Computed values

Crystal	Space group	Case	Method	Remark	Result
Cr$_2$Bi$_6$O$_{15}$	Ccc2	-	DFT (r2SCAN)	-	calculated energy gap of the non-polar reference 2.42 eV
AuTe2I	Pmma	-	r²SCAN with spin–orbit coupling	The undoped crystal's own electrons and holes change the coefficient by 10 μV/K or more up to 10²⁰ per cm³ at 300 K, up to 10²⁰ at 600 K and up to 10²⁰ at 900 K, and the second set's often at heavier doping and lower temperature too. Those values hang on the overlap, and on giving electrons and holes the same relaxation time. r2SCAN can close a real gap. HSE06 gives these bands no gap	equilibrium electron-hole pair density of the undoped crystal at 300 K 1.2e+20 per cm³; equilibrium electron-hole pair density of the undoped crystal at 600 K 1.6e+20 per cm³; equilibrium electron-hole pair density of the undoped crystal at 900 K 2.3e+20 per cm³
Mn$_2$YSi$_2$	I4/mmm	-	DFT (r2SCAN)	-	vibrational free energy F$_{vib}$ at T = 50 K 46 meV atom⁻¹; vibrational free energy F$_{vib}$ at T = 100 K 45 meV atom⁻¹; vibrational free energy F$_{vib}$ at T = 200 K 33 meV atom⁻¹; vibrational free energy F$_{vib}$ at T = 298 K 13 meV atom⁻¹; vibrational free energy F$_{vib}$ at T = 600 K -90 meV atom⁻¹; vibrational free energy F$_{vib}$ at T = 1000 K -285 meV atom⁻¹
UCs$_2$O$_4$	I4/mmm	free carriers (electrons)	r²SCAN with spin–orbit coupling	The undoped crystal's own electrons and holes change the coefficient by 10 μV/K or more up to 10¹⁸ per cm³ at 900 K, and the second set's often at heavier doping and lower temperature too. Those values hang on the gap, and on giving electrons and holes the same relaxation time. r2SCAN usually makes a gap too narrow. HSE06 gives these bands a gap of 3.00 eV; The electrons are so heavy that they may hop rather than move in bands, which the calculation assumes	maximum power factor divided by relaxation time at 300 K 5.6 ×10¹⁰ W/(m K² s); maximum power factor divided by relaxation time at 600 K 9.7 ×10¹⁰ W/(m K² s); maximum power factor divided by relaxation time at 900 K 12 ×10¹⁰ W/(m K² s)
SrBa$_2$S$_3$	Immm	free carriers (electrons)	r²SCAN with spin–orbit coupling	-	Seebeck coefficient at 600 K and a carrier concentration of 1e+18 cm⁻³ -591 μV K⁻¹; Seebeck coefficient at 600 K and a carrier concentration of 1e+19 cm⁻³ -394 μV K⁻¹; Seebeck coefficient at 600 K and a carrier concentration of 1e+20 cm⁻³ -204 μV K⁻¹; Seebeck coefficient at 600 K and a carrier concentration of 1e+21 cm⁻³ -63 μV K⁻¹
pyrite-type NiAs$_2$	-	hole transport	r²SCAN with spin–orbit coupling	The undoped crystal's own electrons and holes change the coefficient by 10 μV/K or more up to 10²¹ per cm³ at 300 K, up to 10²¹ at 600 K and up to 10²¹ at 900 K, and the second set's often at heavier doping and lower temperature too. Those values hang on the overlap, and on giving electrons and holes the same relaxation time. r2SCAN can close a real gap. HSE06 gives these bands no gap	Seebeck coefficient at 900 K and a carrier concentration of 1e+18 cm⁻³ 40 μV K⁻¹; Seebeck coefficient at 900 K and a carrier concentration of 1e+19 cm⁻³ 40 μV K⁻¹; Seebeck coefficient at 900 K and a carrier concentration of 1e+20 cm⁻³ 42 μV K⁻¹; Seebeck coefficient at 900 K and a carrier concentration of 1e+21 cm⁻³ 53 μV K⁻¹
In$_3$CuPt$_2$La$_3$	P$\bar{6}$2m	-	PBEsol with spin–orbit coupling	-	phonon cutoff energy 23 meV
AlCdNaF$_6$	Pnma	-	DFT (r2SCAN)	-	root-mean-square displacement of Na along one axis at 298 K 0.129 angstrom; root-mean-square displacement of Cd along one axis at 298 K 0.094 angstrom; root-mean-square displacement of Al along one axis at 298 K 0.084 angstrom; root-mean-square displacement of F along one axis at 298 K 0.118 angstrom
InZnON	Pca2$_1$	at 600 kelvin	DFT (r2SCAN)	-	median MFP of heat-carrying phonons 51 nm; median v$_g$ of heat-carrying phonons 2.5 km/s; median lifetime of heat-carrying phonons 20 ps
antiperovskite InY$_3$C	-	free carriers (electrons)	r²SCAN with spin–orbit coupling	The undoped crystal's own electrons and holes change the coefficient by 10 μV/K or more up to 10²⁰ per cm³ at 300 K, up to 10²⁰ at 600 K and up to 10²¹ at 900 K, and the second set's often at heavier doping and lower temperature too. Those values hang on the overlap, and on giving electrons and holes the same relaxation time. r2SCAN can close a real gap. HSE06 gives these bands no gap	Seebeck coefficient at 300 K and a carrier concentration of 1e+18 cm⁻³ -41 μV K⁻¹; Seebeck coefficient at 300 K and a carrier concentration of 1e+19 cm⁻³ -44 μV K⁻¹; Seebeck coefficient at 300 K and a carrier concentration of 1e+20 cm⁻³ -56 μV K⁻¹; Seebeck coefficient at 300 K and a carrier concentration of 1e+21 cm⁻³ -36 μV K⁻¹
AgP$_3$O$_9$	C222$_1$	-	DFT (r2SCAN)	without LO-TO splitting	highest phonon wavenumber at q = 0 (without LO–TO splitting) 1186 cm^-1
Ba$_2$BN$_2$F	Pnma	free carriers (electrons)	r²SCAN with spin–orbit coupling	-	Seebeck coefficient at 900 K and a carrier concentration of 1e+18 cm⁻³ -719 μV K⁻¹; Seebeck coefficient at 900 K and a carrier concentration of 1e+19 cm⁻³ -521 μV K⁻¹; Seebeck coefficient at 900 K and a carrier concentration of 1e+20 cm⁻³ -326 μV K⁻¹; Seebeck coefficient at 900 K and a carrier concentration of 1e+21 cm⁻³ -145 μV K⁻¹